First-principles data

Mo$_{5}$Ge$_{3}$ [I4/mcm, No. 140], In$_\text{Ge}$ center (next to 2 Ge and 8 Mo), doped with 8.33% indium by DFT (PBE) → density of states within about 0.4 eV of the Fermi energy 0.653 states/eV per atom
HfGeZr$_{2}$S$_{8}$ [P-42m, No. 111], Va$_\text{S}$ (q = 0) center (4-fold site), 24-atom supercell by DFT (PBE) → greatest distance moved by any host atom 0.487 Å
wurtzite AlP [P63mc], (11-20) surface, 11.7 Å film by HSE06@PBE → electron affinity 3.61 eV
Sc3Al2N5 [Immm], (010) surface, 8.9 Å film by DFT (PBE) → ionization energy 3.87 eV
TaWSe$_{4}$ [C2/m, No. 12], atomically thin sheet, 1 ML by r²SCAN+D3(BJ)-ATM → density of states within about 0.2 eV of the Fermi energy 0.497 states/eV per atom
BaSrSi4 [P2/m], neutral Si vacancy (site 1 of 2), 24-atom cell by DFT (PBEsol) → average nearest-neighbor outward relaxation at the defect site -0.241 Å, greatest distance moved by any host atom 0.340 Å
MoSTe [P63mc], sheet, 2 layers by DFT-LDA (remark: doubtful) → ionization energy 3.62 eV
MgCdZnO$_{3}$ [P2$_{1}$/m, No. 11], Cu$_\text{Cd}$ center, 1 in every 4 substituted by r2SCAN meta-GGA → a 5.400 Å, unit-cell edge length b 3.083 Å, unit-cell parameter c 7.586 Å, doped-site bond distance d$_{avg}$, averaged over the 6 nearest neighbours 2.217 Å, ΔV$_{atom}$/V$_{atom}$ -2.386 %